CsScV2S7 (C2) | r2SCAN+rVV10 shifted to the HSE06 gap | calculated onset above band gap 0.28 eV | onset of direct absorption at 10 per μm 2.54 eV | direct absorption at 589 nm 0.00 per μm | efficiency of an ideal solar cell 0.5 μm thick by direct absorption 12.7 %
Cs4AmO6 (R-3c) | r2SCAN shifted to the HSE06 gap | calculated onset above band gap 0.29 eV | onset of direct absorption at 10 per μm 2.77 eV | direct absorption at 589 nm 0.00 per μm | efficiency of an ideal solar cell 0.5 μm thick by direct absorption 8.7 %
ReBr2Cl2 (C2/m) | r2SCAN+rVV10 shifted to the HSE06 gap | calculated onset above band gap 0.28 eV | onset of direct absorption at 10 per μm 2.55 eV | direct absorption at 589 nm 0.00 per μm | efficiency of an ideal solar cell 0.5 μm thick by direct absorption 13.3 %
Na2PaTe3 (C2/m) | r2SCAN+rVV10 shifted to the HSE06 gap | calculated onset above band gap 0.04 eV | onset of direct absorption at 10 per μm 3.63 eV | direct absorption at 589 nm 0.00 per μm | efficiency of an ideal solar cell 0.5 μm thick by direct absorption 9.2 %
Sr2Zn2O2TeS (P3m1) | r2SCAN shifted to the HSE06 gap + SOC | calculated onset above band gap 1.82 eV | onset of direct absorption at 10 per μm 3.86 eV | direct absorption at 589 nm 0.14 per μm | efficiency of an ideal solar cell 0.5 μm thick by direct absorption 3.9 %
trigonal PdNiCl₆ (P3̄1c, trigonal) | r2SCAN+U+rVV10 shifted to the HSE06 gap | calculated onset above band gap 0.11 eV | onset of direct absorption at 10 per μm 2.73 eV | direct absorption at 589 nm 0.00 per μm | efficiency of an ideal solar cell 0.5 μm thick by direct absorption 11.5 %
Cu3VTe2S2 (Cmm2) | r2SCAN shifted to the HSE06 gap | calculated onset above band gap 0.51 eV | onset of direct absorption at 10 per μm 2.03 eV | direct absorption at 589 nm 20 per μm | efficiency of an ideal solar cell 0.5 μm thick by direct absorption 18.2 %
LiCaSb (Pnma) | r2SCAN shifted to the HSE06 gap | calculated onset above band gap 0.61 eV | onset of direct absorption at 10 per μm 2.45 eV | direct absorption at 589 nm 3.8 per μm | efficiency of an ideal solar cell 0.5 μm thick by direct absorption 17.3 %
tetragonal MoRb₂IBr₅ (I4mm, tetragonal) | r2SCAN+U+rVV10 shifted to the HSE06 gap | calculated onset above band gap 0.65 eV | onset of direct absorption at 10 per μm 2.12 eV | direct absorption at 589 nm 8.2 per μm | efficiency of an ideal solar cell 0.5 μm thick by direct absorption 17.3 %
rhombohedral VAgCl₆ (R3̄, rhombohedral) | r2SCAN shifted to the HSE06 gap | calculated onset above band gap 0.03 eV | onset of direct absorption at 10 per μm 1.36 eV | direct absorption at 589 nm 27 per μm | efficiency of an ideal solar cell 0.5 μm thick by direct absorption 32.1 %
orthorhombic SnSbO₄ (Cmmm, orthorhombic) | r2SCAN shifted to the HSE06 gap | calculated onset above band gap 0.89 eV | onset of direct absorption at 10 per μm 2.16 eV | direct absorption at 589 nm 2.3 per μm | efficiency of an ideal solar cell 0.5 μm thick by direct absorption 10.2 %
orthorhombic ScMnKTe₃ (Cmcm, orthorhombic) | r2SCAN+rVV10 shifted to the HSE06 gap | calculated onset above band gap 0.19 eV | onset of direct absorption at 10 per μm 2.27 eV | direct absorption at 589 nm 2.9 per μm | efficiency of an ideal solar cell 0.5 μm thick by direct absorption 19.7 %